Task: estimate the r2SCAN result for L11 NiCu (R-3m).
Answer: mean Fermi velocity 3.711 10⁵ m/s

Q: What does LDA give for face-centered cubic Cd (remark: doubtful)?
A: The mean Fermi velocity is 14.43 10⁵ m/s.

Q: What does PBE give for WMn₂Sn intermetallic (Fm3̄m, no. 225) ((001) plane strained biaxially by +2.4%)?
A: The mean Fermi velocity is 2.603 10⁵ m/s, the energy relative to the unstrained cell is 19.15 meV/atom and the mean in-plane stress, positive in tension is 8.905 GPa.

Q: What does PBE give for Se (Pmc2₁, no. 26) (pressurized to 4 GPa) (remark: doubtful)?
A: The mean Fermi velocity is 12.48 10⁵ m/s.

Task: estimate the PBE result for InBNSb (P3m1, no. 156) (+1.5% biaxial (112̄0) strain at constant perpendicular cell length) (remark: doubtful).
Answer: mean Fermi velocity 3.494 10⁵ m/s

Task: estimate the PBE result for TaNbAsP (Imm2, no. 44) ((100) plane strained biaxially by +1%).
Answer: mean Fermi velocity 3.549 10⁵ m/s, energy relative to the unstrained cell 2.907 meV/atom and mean in-plane stress, positive in tension 2.925 GPa

Q: What does PBE give for In₂NSb (R3m, no. 160) (ε_[112̄0] = +1.5%, uniaxial) (remark: doubtful)?
A: The mean Fermi velocity is 4.845 10⁵ m/s.

Q: What does PBEsol give for InAlNSb (P3m1, no. 156) ([112̄0], [11̄00] shear strain component = +4.5%) (remark: doubtful)?
A: The mean Fermi velocity is 4.411 10⁵ m/s and the energy relative to the unstrained cell is 1.676 meV/atom.

Q: What does r2SCAN give for ytterbium silicide (YbSi) (Cmcm, no. 63) ((100) plane strained biaxially by +2%) (remark: doubtful)?
A: The mean Fermi velocity is 4.276 10⁵ m/s.

Task: estimate the PBEsol result for Bi (Fm-3m).
Answer: mean Fermi velocity 12.83 10⁵ m/s

Task: estimate the PBE result for Ta₂ZnPb intermetallic (Pmmm, no. 47) (remark: doubtful).
Answer: mean Fermi velocity 4.212 10⁵ m/s

Q: What does PW91 give for NaZn2 (P6/mmm) (at 8 GPa) (remark: doubtful)?
A: The mean Fermi velocity is 9.878 10⁵ m/s.

Q: What does PBEsol give for BaSi (Cmcm) (remark: doubtful)?
A: The mean Fermi velocity is 2.715 10⁵ m/s.

Task: estimate the PBEsol result for Ti2Ag (I4/mmm) (on the lattice of Zr2Ag).
Answer: mean Fermi velocity 3.108 10⁵ m/s, Drude plasma energy (mean over directions) 3.146 eV, Drude plasma energy (in the basal plane) 2.972 eV, Drude plasma energy (along c) 3.468 eV, resistivity times mean free path, ρλ (mean over directions) 18.41 10⁻¹⁶ Ω m² and resistivity times mean free path, ρλ (in the basal plane) 20.85 10⁻¹⁶ Ω m²

Task: estimate the optB86b-vdW result for indium sodium selenide (InNaSe) (P4/mmm, no. 123).
Answer: mean Fermi velocity 6.463 10⁵ m/s

Task: estimate the PBE result for Fe₃Co intermetallic (R3̄m, no. 166) (ε_[112̄0] = -0.5%, uniaxial).
Answer: mean Fermi velocity 2.538 10⁵ m/s, largest spin moment on one atom 1.677 μB and uniaxial stress, positive in tension -1.329 GPa

Task: estimate the PBEsol result for InSn3 (Fm-3m) (+1.6% uniaxial strain along [111], other dimensions held) (remark: doubtful).
Answer: mean Fermi velocity 10.53 10⁵ m/s

Q: What does LDA give for HfZrN2 (P-6m2) (+2.4% biaxial strain in the (0001) plane, other dimensions held) (remark: doubtful)?
A: The mean Fermi velocity is 4.502 10⁵ m/s.

Q: What does AM05 give for β-CuPd?
A: The mean Fermi velocity is 3.906 10⁵ m/s.

Task: estimate the PBE result for EuGeN₂ (P3m1, no. 156) (constrained to the EuSnN₂ lattice).
Answer: mean Fermi velocity 0.838 10⁵ m/s and largest spin moment on one atom 6.369 μB

Q: What does LDA give for Cu3Au-type PdCu₃ (starting from P4/mmm structure 2) (remark: doubtful)?
A: The mean Fermi velocity is 6.610 10⁵ m/s.

Q: What does rev-vdW-DF2 give for tin cadmium sulfide (SnCdS₂) (P4mm, no. 99) (pressurized to 0.5 GPa)?
A: The mean Fermi velocity is 3.861 10⁵ m/s.

Q: What does PBEsol give for AuSn3 (Fm-3m) (remark: doubtful)?
A: The mean Fermi velocity is 9.984 10⁵ m/s.

Q: What does LDA give for zirconium titanium germanide (ZrTiGe₂) (R3̄m, no. 166) (ε_[0001] = -1.6%, uniaxial) (remark: doubtful)?
A: The mean Fermi velocity is 3.910 10⁵ m/s.

Task: estimate the LDA result for HfVN2 (P-6m2) (remark: doubtful).
Answer: mean Fermi velocity 3.478 10⁵ m/s

Task: estimate the PBEsol result for CoZnOSe (P3m1).
Answer: mean Fermi velocity 2.134 10⁵ m/s, spin polarisation near the Fermi level -73.75 %, largest spin moment on one atom 2.338 μB, shear modulus (Hill average) 15.04 GPa, Young's modulus (Hill average) 42.64 GPa and elastic constant C11 101.4 GPa

Q: What does PBE+D3(BJ) give for tin bismuth bromide (SnBiBr) (P3m1, no. 156)?
A: The mean Fermi velocity is 3.747 10⁵ m/s.

Task: estimate the vdW-DF2 result for CuPt intermetallic (P4/mmm, no. 123).
Answer: mean Fermi velocity 4.265 10⁵ m/s

Task: estimate the rSCAN result for AuCu3-type LaBi₃ (remark: doubtful).
Answer: mean Fermi velocity 8.381 10⁵ m/s

Q: What does LDA give for Sn2GeC (P3m1)?
A: The mean Fermi velocity is 4.152 10⁵ m/s.

Task: estimate the LAK result for PtMn (P4/mmm) (at 10 GPa, started as Cmmm) (remark: doubtful).
Answer: mean Fermi velocity 9.489 10⁵ m/s

Q: What does PBE give for cadmium manganese oxide (CdMnO₂) (R3̄m, no. 166) ((0001) plane strained biaxially by +1.2%)?
A: The mean Fermi velocity is 2.403 10⁵ m/s, the largest spin moment on one atom is 4.312 μB, the energy relative to the unstrained cell is 2.137 meV/atom and the mean in-plane stress, positive in tension is 2.404 GPa.